Simulation summary

Q: What does HSE12 give for O8SnZr3 in I-42m?
A: The calculated band gap is 6.14 eV.